Computed values

La5Y3Sb8 (No. 166), Hf_Y center, substituted fraction x = 1/6 by r²SCAN => substitution energy 1.9 eV
ordered Ba0.5Sr0.5Ge (No. 26), La_Ba center, substituted fraction x = 1/8 by r²SCAN => substitution energy -0.2 eV